* bare W(110) surface, reaction MoO2(acac)2 → MoO(acac)2* + O* (MoO2(acac)2 = bis(acetylacetonato)dioxomolybdenum) at a full inhibitor layer of (dimethylamino)trimethylsilane (bound by SiMe3(NMe2) → SiC5H14N* + ½ H2; 2.0 per nm²), supercell area 1.48 nm², p_gas = 10 Pa: transition-state theory on optB88-vdW//r²SCAN+rVV10 (remark: not checked against measurements; the inhibitors move aside, over an unknown barrier; with estimated vibrations) Arrhenius activation energy of the reaction from the adsorbed state (250 °C) 1.00 eV, log10 of the rate constant of the reaction from the adsorbed state in s⁻¹ (250 °C) 3.8, log10 of the reverse rate constant in s⁻¹ (250 °C) -0.4, log10 of the reaction probability per collision (250 °C) 0.0
* methylated amorphous SiO2 as a model for SiOCH, with 2.8 Si–CH3 nm⁻² and 1.4 OH nm⁻², reaction C4H7O2* + H2 → nPrCOOH + H* at a full inhibitor layer of butanoic acid (bound by nPrCOOH + OH* → C4H7O2* + H2O; 0.7 per nm²), supercell area 1.45 nm², p_gas = 10 Pa: transition-state theory on optB88-vdW//r²SCAN+rVV10 (remark: r2SCAN+rVV10 missed its lab check on layers' densities and losses; one patch of a glass that a learned potential made; the slab may have a lower form) Arrhenius activation energy of the reaction from the adsorbed state (250 °C) 1.60 eV, log10 of the rate constant of the reaction from the adsorbed state in s⁻¹ (250 °C) -6.0, log10 of the reverse rate constant in s⁻¹ (250 °C) 3.9, Arrhenius activation energy of desorption of the gaseous product (250 °C) 0.67 eV, log10 of the rate constant of desorption of the gaseous product in s⁻¹ (250 °C) 10.3, log10 of the reaction probability per collision (250 °C) -17.5
* (0001)-oriented Ru with a (2×2) superstructure of hcp-bound O (one O per four surface Ru atoms), reaction HfCl4 → HfCl3* + Cl* at a full inhibitor layer of aniline (bound by aniline → C6H6N* + ½ H2; 4.0 per nm²), less one molecule per cell,, supercell area 1.76 nm², p_gas = 10 Pa: transition-state theory on rev-vdW-DF2//r²SCAN+rVV10 (remark: not checked against measurements; from a constrained structure, not a true saddle; with estimated vibrations) Arrhenius activation energy of the reaction from the adsorbed state (250 °C) 0.13 eV, log10 of the rate constant of the reaction from the adsorbed state in s⁻¹ (250 °C) 11.9, log10 of the reverse rate constant in s⁻¹ (250 °C) 7.7, log10 of the reaction probability per collision (250 °C) 0.0
* a-HfO2 with 6.7 F/nm², reaction Mo(CO)6 → Mo(CO)5* + CO, supercell area 1.19 nm², p_gas = 10 Pa: transition-state theory on ωB97M-V//r²SCAN+rVV10 (remark: r2SCAN+rVV10 missed its lab check on sticking probabilities; includes a rearrangement of the surface; one patch of a glass that a learned potential made; the slab has a lower form) Arrhenius activation energy of the reaction from the adsorbed state (250 °C) 1.47 eV, log10 of the rate constant of the reaction from the adsorbed state in s⁻¹ (250 °C) -1.2
* OH-terminated a-WO3 (4.1 OH/nm²) as a model for tungsten native oxide, reaction O-H* + MoCl5 → O-MoCl4* + HCl at a full inhibitor layer of acetic acid (bound by AcOH + OH* → C2H3O2* + H2O; 3.4 per nm²), supercell area 1.46 nm², p_gas = 10 Pa: transition-state theory on r²SCAN+rVV10 (remark: not checked against measurements; an unconfirmed saddle; may be too low, as electrons probably enter the slab's coarsely sampled conduction band; one patch of a glass that a learned potential made; with estimated vibrations) Arrhenius activation energy of the reaction from the adsorbed state (400 °C) 1.74 eV, log10 of the prefactor of the reaction from the adsorbed state in s⁻¹ (400 °C) 14.1, log10 of the rate constant of the reaction from the adsorbed state in s⁻¹ (400 °C) 1.1, log10 of the reaction probability per collision (400 °C) -9.6
* pristine TiN(100), reaction [C4H9S]* + InMe3 → Me* + [C4H9S]InMe2 (InMe3 = trimethylindium) at a full inhibitor layer of butanethiol (bound by BuSH → C4H9S* + ½ H2; 5.6 per nm²), less one molecule per cell,, supercell area 1.78 nm², p_gas = 10 Pa: transition-state theory on rev-vdW-DF2//r²SCAN+rVV10 (remark: not checked against measurements; from a constrained structure, not a true saddle; its electronic state is in doubt; the products lie above the transition state; the reference layer relaxed to a lower form; the top may be a constrained point on the way into the layer; with estimated vibrations) Arrhenius activation energy of the reaction from the adsorbed state (250 °C) 0.56 eV, log10 of the rate constant of the reaction from the adsorbed state in s⁻¹ (250 °C) 5.8
* amorphous Si3N4 with 4.3×10¹⁴ cm⁻² NH2 and 4.3×10¹⁴ cm⁻² NH, reaction [C8H17O3P]H* + Hf(NMe2)4 → [C8H17O3P]Hf(NMe2)3* + HNMe2 (Hf(NMe2)4 = tetrakis(dimethylamido)hafnium) at a full inhibitor layer of octylphosphonic acid (bound by OctPO3H2 + NH2* → PC8H18O3* + NH3; 4.3 per nm²), supercell area 1.16 nm², p_gas = 10 Pa: transition-state theory on rev-vdW-DF2//r²SCAN+rVV10 (remark: not checked against measurements; from a constrained structure, not a true saddle; its edge-sharing tetrahedra may be unusually reactive; one patch of a glass that a learned potential made; the slab has a lower form; with estimated vibrations) Arrhenius activation energy of the reaction from the adsorbed state (250 °C) 4.48 eV, log10 of the rate constant of the reaction from the adsorbed state in s⁻¹ (250 °C) -34.6, log10 of the reaction probability per collision (250 °C) -49.8
* bare Cu(111), reaction Ru(tmm)(CO)3 → Ru(tmm)(CO)2* + CO* (Ru(tmm)(CO)3 = tricarbonyl(trimethylenemethane)ruthenium) at a full inhibitor layer of 1-hexene (bound by BuCHCH2 → C6H11* + ½ H2; 2.7 per nm²), 1.48 nm² cell, gas at 10 Pa: transition-state theory on optB88-vdW//r²SCAN+rVV10 (remark: not checked against measurements; from a constrained structure, not a true saddle; the inhibitors move aside, over an unknown barrier; the top may be a constrained point on the way into the layer; with estimated vibrations) Arrhenius activation energy of the reaction from the adsorbed state (250 °C) 1.16 eV, log10 of the rate constant of the reaction from the adsorbed state in s⁻¹ (250 °C) 0.9, log10 of the reverse rate constant in s⁻¹ (250 °C) 7.0, log10 of the forward rate per site in s⁻¹, ignoring the reverse reaction (250 °C) -4.8
* bare Ir(111) surface, reaction Ru(EtCp)2 → Ru(EtCp)* + EtCp* (Ru(EtCp)2 = bis(ethylcyclopentadienyl)ruthenium) at a full inhibitor layer of (dimethylamino)trimethylsilane (bound by SiMe3(NMe2) → SiC5H14N* + ½ H2; 1.9 per nm²), less one molecule per cell,, supercell area 1.59 nm², p_gas = 10 Pa: transition-state theory on rev-vdW-DF2//r²SCAN+rVV10 (remark: not checked against measurements; from a constrained structure, not a true saddle; with estimated vibrations) Arrhenius activation energy of the reaction from the adsorbed state (250 °C) 0.26 eV, log10 of the rate constant of the reaction from the adsorbed state in s⁻¹ (250 °C) 10.2, log10 of the reverse rate constant in s⁻¹ (250 °C) 6.1, log10 of the forward rate per site in s⁻¹, ignoring the reverse reaction (250 °C) 4.1
* Si(100)-(2×1), with one NH2 and one H on each dimer, and every NH2 on the same side of the row, reaction N-H* + MoO2Cl2 → N-MoO2Cl* + HCl, 1.18 nm² cell, gas at 10 Pa: transition-state theory on optB88-vdW//r²SCAN+rVV10 (remark: r2SCAN+rVV10 missed its lab check on sticking probabilities) Arrhenius activation energy of the reaction from the adsorbed state (250 °C) 0.41 eV, log10 of the rate constant of the reaction from the adsorbed state in s⁻¹ (250 °C) 8.9, log10 of the reaction probability per collision (250 °C) -0.7
* dimerized (100) face of Si0.5Ge0.5 (2×1 reconstruction, every dimer atom singly Cl-terminated), reaction GeCl4 → GeCl3* + Cl* (opening one of the surface's Si-Ge bonds), supercell area 1.22 nm², p_gas = 10 Pa: transition-state theory on rev-vdW-DF2//r²SCAN+rVV10 (remark: this method missed its lab check on sticking probabilities; a lower path may exist; one random arrangement of the alloy) Arrhenius activation energy of the reaction from the adsorbed state (250 °C) 2.55 eV, log10 of the rate constant of the reaction from the adsorbed state in s⁻¹ (250 °C) -12.1, log10 of the reverse rate constant in s⁻¹ (250 °C) -1.9, log10 of the forward rate per site in s⁻¹, ignoring the reverse reaction (250 °C) -22.2
* bare Pt(111) surface, reaction Ru(tmm)(CO)3 → C7H5O3Ru* + H* (by C-H scission; Ru(tmm)(CO)3 = tricarbonyl(trimethylenemethane)ruthenium) at a full inhibitor layer of butylphosphonic acid (bound by BuPO3H2 → PC4H10O3* + ½ H2; 4.8 per nm²), less one molecule per cell,, supercell area 1.67 nm², p_gas = 10 Pa: transition-state theory on r²SCAN+rVV10 (remark: not checked against measurements; an unconfirmed saddle; the reference layer relaxed to a lower form; with estimated vibrations) Arrhenius activation energy of the reaction from the adsorbed state (250 °C) 1.08 eV, log10 of the prefactor of the reaction from the adsorbed state in s⁻¹ (250 °C) 11.8, log10 of the rate constant of the reaction from the adsorbed state in s⁻¹ (250 °C) 1.4, log10 of the reverse rate constant in s⁻¹ (250 °C) -7.6, log10 of the reaction probability per collision (250 °C) -9.9
* disordered RuO2 layer on Ru(0001), with 3.8 OH per nm² (a model of ruthenium's native oxide), reaction O-H* + Ru(EtCp)2 → O-Ru(EtCp)* + EtCpH (Ru(EtCp)2 = bis(ethylcyclopentadienyl)ruthenium) at a full inhibitor layer of acetylacetone (enol) (bound by Hacac + OH* → C5H7O2* + H2O; 2.5 per nm²), less one molecule per cell,, supercell area 1.57 nm², p_gas = 10 Pa: transition-state theory on optB88-vdW//r²SCAN+rVV10 (remark: not checked against measurements; from a constrained structure, not a true saddle; its electronic state is in doubt; one patch of a glass that a learned potential made; with estimated vibrations) Arrhenius activation energy of the reaction from the adsorbed state (250 °C) 2.17 eV, log10 of the rate constant of the reaction from the adsorbed state in s⁻¹ (250 °C) -8.3, log10 of the reverse rate constant in s⁻¹ (250 °C) 6.4, log10 of the reaction probability per collision (250 °C) -12.8
* wurtzite CoO(0001) with 5.7 bridging OH per nm² (a model of cobalt's native oxide), reaction Ru(tmm)(CO)3 → C7H5O3Ru* + H* (by C-H scission; Ru(tmm)(CO)3 = tricarbonyl(trimethylenemethane)ruthenium) at a full inhibitor layer of ethanol (bound by EtOH + OH* → C2H5O* + H2O; 5.7 per nm²), 1.40 nm² cell, gas at 10 Pa: transition-state theory on HSE06-D3(BJ)//r²SCAN+rVV10 (remark: not checked against measurements; an unconfirmed saddle; the inhibitors move aside, over an unknown barrier; with estimated vibrations) Arrhenius activation energy of the reaction from the adsorbed state (250 °C) 2.76 eV, log10 of the rate constant of the reaction from the adsorbed state in s⁻¹ (250 °C) -13.7, log10 of the reverse rate constant in s⁻¹ (250 °C) 12.2, log10 of the forward rate per site in s⁻¹, ignoring the reverse reaction (250 °C) -24.6
* hydroxylated m-ZrO2(-111), bridging OH coverage 4.5 nm⁻², reaction O-H* + Zr(NMe2)4 → O-Zr(NMe2)3* + HNMe2 (Zr(NMe2)4 = tetrakis(dimethylamido)zirconium) at a full inhibitor layer of acetylacetone (enol) (bound by Hacac + OH* → C5H7O2* + H2O; 3.0 per nm²), supercell area 1.33 nm², p_gas = 10 Pa: transition-state theory on r²SCAN+rVV10 (remark: not checked against measurements; the inhibitors move aside, over an unknown barrier; with estimated vibrations) Arrhenius activation energy of the reaction from the adsorbed state (250 °C) 2.58 eV, log10 of the prefactor of the reaction from the adsorbed state in s⁻¹ (250 °C) 6.8, log10 of the rate constant of the reaction from the adsorbed state in s⁻¹ (250 °C) -18.0, log10 of the reverse rate constant in s⁻¹ (250 °C) 12.7, log10 of the reaction probability per collision (250 °C) -31.6
* bare C54-TiSi2(001), reaction C5H4N* + H2O → pyridine + OH* at a full inhibitor layer of pyridine (bound by pyridine → C5H4N* + H*; 3.8 per nm²), 1.57 nm² cell, gas at 10 Pa: transition-state theory on optB88-vdW//r²SCAN+rVV10 (remark: r2SCAN+rVV10 missed its lab check on layers' densities and losses; the slab has a lower form) Arrhenius activation energy of the reaction from the adsorbed state (250 °C) 0.59 eV, log10 of the rate constant of the reaction from the adsorbed state in s⁻¹ (250 °C) 7.7, log10 of the reaction probability per collision (250 °C) -5.7
* hydroxylated rutile SnO2(110) surface, terminal OH density 4.7 nm⁻² and bridging OH density 4.7 nm⁻², reaction Mo(CO)6 → Mo(CO)5* + CO, supercell area 1.29 nm², p_gas = 10 Pa: transition-state theory on rev-vdW-DF2//r²SCAN+rVV10 (remark: this method missed its lab check on sticking probabilities; sensitive to the slab's thickness) Arrhenius activation energy of the reaction from the adsorbed state (250 °C) 1.22 eV, log10 of the rate constant of the reaction from the adsorbed state in s⁻¹ (250 °C) 1.3, log10 of the reverse rate constant in s⁻¹ (250 °C) 9.9, log10 of the reaction probability per collision (250 °C) -13.3
* bare W-terminated WC(0001), reaction Hf(NMe2)4 → C8H23HfN4* + H* (by C-H scission; Hf(NMe2)4 = tetrakis(dimethylamido)hafnium) at a full inhibitor layer of aniline (bound by aniline → C6H6N* + ½ H2; 3.4 per nm²), less one molecule per cell,, supercell area 0.88 nm², p_gas = 10 Pa: transition-state theory on optB88-vdW//r²SCAN+rVV10 (remark: not checked against measurements; crowded by its periodic images; the layer has a lower form; with estimated vibrations) Arrhenius activation energy of the reaction from the adsorbed state (250 °C) 0.32 eV, log10 of the rate constant of the reaction from the adsorbed state in s⁻¹ (250 °C) 5.2
* amorphous TiO2 with 4.1 OH per nm², carrying the product of O-H* + Mo(MeCp)(CO)2(NO) → O-Mo(CO)2(NO)* + MeCpH, reaction Mo(CO)2(NO)* + H2 → MoH(CO)2(NO)* + H* (with that H on an atom that held the fragment), 1.46 nm² cell, gas at 10 Pa: transition-state theory on optB88-vdW//r²SCAN+rVV10 (remark: not checked against measurements; one patch of a glass that a learned potential made; with estimated vibrations) Arrhenius activation energy of the reaction from the adsorbed state (250 °C) 0.95 eV, log10 of the rate constant of the reaction from the adsorbed state in s⁻¹ (250 °C) 5.0, log10 of the reverse rate constant in s⁻¹ (250 °C) 5.6, log10 of the forward rate per site in s⁻¹, ignoring the reverse reaction (250 °C) -4.3